Simulation summary

crystal	symmetry	method	result
ytterbium borate	No. 15	r2SCAN	formation energy -3.2 eV/atom
GaFeMn2	No. 44	r2SCAN+DMFT at 600 K with a fixed double counting, paramagnetic, with an assumed rate for phonons	resistivity at 600 K by DMFT 158 μΩ cm; Seebeck coefficient at 600 K by DMFT -1 μV/K